Calculated properties

At the r2SCAN shifted to the HSE06 gap level, monoclinic CdZn2S3 (Cc, #9) shows a threshold energy for direct absorption of 1 per micrometer of 2.85 eV, a calculated blueshift of the absorption onset from the bandgap of 0.03 eV, a threshold energy for direct absorption of 10 per micrometer of 4.02 eV, a direct absorption coefficient at 589 nm of 0.00 per μm and an ideal solar cell efficiency for a 0.5 μm thick absorber with direct absorption only of 6.3 %.